When LiMo3S6 [P-3m1] (at 4.5 GPa) is calculated with PBE+D3(BJ), the change in volume is -5.796 %.